Calculated properties

Q: What does DFT-r2SCAN give for interstitial hydrogen close to the interface between Al2O3 and GaN(0001) (5.1 Å into the GaN from interface 2, the N face, (000-1), of GaN against Al2O3, bonded to 1 N at charge +1, bonded to 3 Ga at charge -1) (remark: one site in one model; a metastable level in HSE06; the same calculation in HSE06 missed its lab check)?
A: The (0/-1) charge transition level above the VBM of GaN is 1.42 eV.